amorphous form of InGaZnO4, Zn atom (bonded to 5 O; 3.81 Å from the defect) at an O vacancy (charge 0; the missing O was bonded to 2 In, 1 Ga and 1 Zn; nearest metals Ga at 1.4 Å, In at 2.0 Å, Zn at 2.5 Å, In at 2.7 Å and Zn at 3.2 Å) by LAK on r2SCAN geometries (remark: such values missed their lab check; a learned potential made the glass) -> ⁶⁷Zn quadrupole coupling constant (C_Q) 41.2 MHz
t-BaTiO3(001) (space group P4mm) between TiC(001) electrodes in short circuit, 17 cation planes thick, ending in BaO, rock-salt TiC strained to fit the film, abrupt single-domain model by RPBE on r2SCAN+rVV10 geometries (remark: the same calculation in r2SCAN+rVV10 missed its lab check; the electrode is strained by up to 8.2%; carriers spilled into the film in r2SCAN+rVV10, so barriers and fields reflect a pinned band edge, not the interface; includes any change in the interface's bonding) -> change in electron barrier height on polarisation reversal (pointing away from the electrode minus towards it) -0.22 eV
NH2/NH3-terminated AlN(0001) (3:1, one ligand on every top Al) after HF adsorption at 8.0 nm⁻², 1.00 nm² slab cell by r2SCAN+rVV10 (remark: the polar slab has an unscreened field) -> E_VBM − E_vac for the upper half of the slab -5.63 eV, local LUMO energy in the slab's upper half (vacuum level as zero) -1.29 eV
amorphous HfO2 surface bearing 6.7 OH groups per nm², HfCl4 adsorbed on a full inhibitor layer of iodoethane (bound by EtI → C2H5* + I*; 1.7 per nm²), less one molecule per cell,, in-plane cell area 1.19 nm² by optB88-vdW//r2SCAN+rVV10 (remark: not checked against measurements; includes a rearrangement of the surface; one patch of a glass that a learned potential made) -> E_ads of the molecule (negative = bound) -2.33 eV
clean Mo(110) surface, band of the up-and-down vibration of H bonded to three Mo (mixed with the in-plane vibration of H bonded to three Mo; one mode per cell) at the reacting site before the step F* + H* → HF (earlier: HF dissociates at a bond to H), 1.1 nm² per periodic cell by DFT (PBEsol) (remark: such values missed their lab check in r2SCAN+rVV10) -> harmonic vibrational frequency 1152 cm-1
the gas-phase reaction MoOCl4 + cyclo[OSiH2OSiH2OSiH2] → MoO(OSiH2OSiH2OSiH2Cl)Cl3, second reactant: a molecular model of a siloxane ring of three Si; surface modeled: silica by ωB97X-D3(BJ) (remark: the new group bends back onto the metal, which a surface may not allow) -> interatomic distance of the former Mo–Cl bond in the product 5.32 angstrom, MBO(Mo···Cl) for the cleaved bond in the product 0.00, r_Mo–O (new bond, product geometry) 1.83 angstrom, Mayer bond index for the Mo-O bond formed in the product 1.02, r_Si–Cl (new bond, product geometry) 2.05 angstrom, Mayer bond index for the Si-Cl bond formed in the product 1.14
gas-phase reaction BH2N(C(CH3)(NCH(CH3)2))(CH(CH3)2) → CH3CH(CH3)NC(CH3)NC(CH3)CH3 + BH3 by rev-vdW-DF2//PBE0-D3(BJ) (remark: the same calculation in ωB97M-V missed its lab check on main-group barriers; the saddle lies below the separated products) -> activation enthalpy at 298 K (one step) 102.7 kJ mol⁻¹
amorphous InZnO_x (In/Zn = 1/2), In atom (bonded to 4 O and 1 H; to 4 O without the defect; 1.86 Å from the defect) at interstitial H (charge -1; as H on metal; nearest metals Zn at 1.6 Å, In at 1.9 Å, Zn at 2.7 Å, Zn at 2.8 Å and Zn at 2.8 Å) by DFT (r2SCAN) (remark: not checked against measurements; a learned potential made the glass; the structure isn't a minimum in HSE06; usually not the lowest form at this charge; without the cell's charged background, about 0.2 eV higher per unit of positive charge; with the core hole its sign may differ) -> initial-state In 1s core-level binding energy shift relative to the In average in the defect-free film 0.47 eV, initial-state In 1s core-level shift (CLS) from the same atom's binding energy in the pristine structure 0.28 eV
gas-phase reaction Cu(thd)2 + H2O → Cu(OH)(thd) + Hthd, thd: 2,2,6,6-tetramethyl-3,5-heptanedionato by ωB97M(2)//PBE0-D3(BJ) (remark: not checked against measurements) -> enthalpy of reaction at 298 K 109.6 kJ mol⁻¹
gas-phase dissociative electron attachment e⁻ + AlMe(tBu) → AlMe + tBu⁻ by r2SCAN-D4//ωB97X-D3(BJ) (remark: not checked against measurements) -> thermochemical threshold E_th(0 K) 1.60 eV
gaseous Al(vinyl)3, name: trivinylaluminium by binary-encounter-Bethe (BEB) theory on Hartree-Fock orbitals with an ωB97M-V threshold (remark: not checked against measurements) -> maximum total electron-impact ionization cross section 17.5 Å², electron energy at the ionization cross section maximum 69 eV
aqueous cleavage of the Si-N bond of Si(OH)-NH at a corner of the cage Si4(NH)6, whose other corners bear H (a cluster model of silicon nitride) by acid hydrolysis with H3O⁺, plus 3 explicit H2O, etchant conc. 1 M, proceeding associatively by LC-ωPBE-D3(BJ)/SMD//B3LYP-D4 (remark: this method missed its lab check) -> free energy of the pre-reaction complex with respect to the isolated reactants at 25 °C -18.7 kJ mol⁻¹, G(TS1) − G(separated reactants) for Si–O formation at 25 °C -1.5 kJ mol⁻¹, Gibbs free energy change for forming the intermediate adduct from the separated reactants at 25 °C -15.9 kJ mol⁻¹, relative free energy of the product complex (PC) at 25 °C, with the sum of the isolated reactants set to zero -123.2 kJ mol⁻¹
Zn-doped Σ9 (221)[1-10] symmetric tilt grain boundary in fcc Cu, solute in place of Cu, solute density per area 5.21 nm⁻² by LAK + Landauer transport (remark: the same calculation in r2SCAN missed its lab check on pure metals' clean boundaries; may not be converged) -> ΔRA relative to the clean boundary 0.022 fΩ m², RA product 0.276 fΩ m², 1 − T̄ (T̄ = mean electron transmission probability) 23.9 %, G/A (Landauer) 0.8657 ×10¹⁵ S/m²
amorphous HfO2 capacitor with W(110) electrodes and 6.2 excess O atoms per nm², model's 6 O atoms bonded to two Hf and two W in the amorphous HfO2 in a stack by PBEsol on r2SCAN geometries (remark: atoms' shifts narrowly missed their lab check; one small model of the interface; the stack has a lower, rebuilt form; the shift's zero is unsure by a few tenths of an eV) -> mean oxygen 1s core-level binding-energy shift (initial state) from the average over the amorphous HfO2 region 3 to 5.5 Å from the metal 0.47 eV, lowest O 1s binding energy shift in the initial-state approximation, relative to the average binding energy in amorphous HfO2 at 3–5.5 Å from the metal 0.31 eV, maximum initial-state contribution to the O 1s binding-energy shift, measured from the mean line 3 to 5.5 Å into the amorphous HfO2 from the metal 0.59 eV
SiH3Cl(a) → SiH2Cl(a) + H(a) on the W(110) facet by optB88-vdW//rev-vdW-DF2 (remark: not checked against measurements) -> reaction energy E_rxn, non-interacting separate adsorbates -0.38 eV
water-solvated [TiO(C3H2O4)(H2O)3] complex, distorted octahedral, singlet, ligand bound by 2 carboxyl O; ligand, in any protonation state: malonate by B3LYP-D4/C-PCM with no outer waters -> O–H bond length of the H with the most positive partial charge 0.972 angstrom, zero-point vibrational energy 343.8 kJ mol⁻¹, Ti coordination number 6
β-Si3N4 (P63/m), As on N's site, on the N site with 3 Si neighbours at a mean 1.74 Å, net spin 0 μB at charge -2 and 1 μB at charge -3 by DD-r2SCAN (remark: it has rearranged away from the named sites; one charge is never the lowest (negative U)) -> E(2-/3-) - E_VBM 5.96 eV, E_CBM - E(2-/3-) 0.99 eV
HfZrO4 (Pc), Fe on Hf's site, polar orthorhombic phase, Hf and Zr in alternate (001) planes, charge +2, spin 2, about C1 symmetry, nucleus: O with 1 Fe at 1.85 Å, 2 Zr at 2.19 to 2.65 Å and 1 Hf at 2.35 Å, 1.85 Å from the atom with the most spin by hybrid DFT (HSE06) (remark: a lower, rearranged state exists; the ground state is unsure) -> smallest-magnitude principal value of the ¹⁷O hyperfine tensor -7.71 MHz, ¹⁷O principal hyperfine coupling constant (middle by magnitude) 8.48 MHz, principal component of A(¹⁷O) with the largest absolute value -10.3 MHz, A_iso^core(¹⁷O) -0.17 MHz
interstitial H in amorphous In-Ga-Zn oxide (In:Ga:Zn = 1:3:2), 168-atom sample no. 8, Fermi level at the conduction band minimum, against ½H2 by HISS (remark: a learned potential made the glass; not checked against measurements) -> min. E_f over sites (charge state +1) -0.40 eV, defect formation energy at the lowest-energy site (q = -1, only the hydride counted for q = -1) -0.03 eV
gold (Au) (Fm-3m, No. 225), shear plane (111), shear direction [-1-12], remaining stresses zero by DFT (r2SCAN) -> shear stress based on instantaneous area at a shear strain γ of 1.4% 0.18 GPa, shear stress based on instantaneous area at a shear strain γ of 3.5% 0.51 GPa, shear stress based on instantaneous area at a shear strain γ of 7% 1.15 GPa
TiCl4 adsorbed at the bare (001) facet of anatase-phase TiO2, adsorbed as the whole molecule, 0.78 per square nanometre by r2SCAN+rVV10 (remark: partly dissociated, with a bond stretched by over 18%; the real surface's reconstruction is left out; at best metastable, as a reacted form is lower in r2SCAN+rVV10; a bond of the surface opens) -> net Bader charge of the adsorbate -0.13 e, shift in the local vacuum level above the surface upon adsorption 1.23 eV
Ru(0001), with a quarter layer of O in hcp hollows (2×2), surface Ru atom (bonded to 9 Ru, and to C and Al of the adsorbate; 1.1 Å below the adsorbate-free surface's top heavy atom) beside intact adsorbed AlMe3, coverage 0.99 per nm² by PBEsol ΔSCF on r2SCAN+rVV10 geometries (remark: its lab check passed, but had no case like this; partly dissociated, with a bond stretched by over 18%; at best metastable, as a reacted form is lower) -> Ru 3d5/2 XPS peak position on a Fermi-referenced binding-energy scale calibrated with one measured line 279.66 eV, Ru 3d5/2 binding energy shift relative to the substrate peak -0.33 eV
an O vacancy near the interface of amorphous Al2O3 on amorphous InGaZnO4, 1.5 Å into the amorphous InGaZnO4 from interface 1 by hybrid DFT (HSE06) (remark: one site in one model; shallow levels aren't counted; a nearby site is lower; a lower state of another sort isn't counted; a lower structure may be missing) -> stable charge state q for any E_F in the a-InGaZnO4 gap 2 e
gas-phase reaction SiF3(OiPr) → SiF3 + OiPr by CCSD(T)//PBE0-D3(BJ) (remark: not checked against measurements) -> bond dissociation enthalpy at 298 K 540.8 kJ mol⁻¹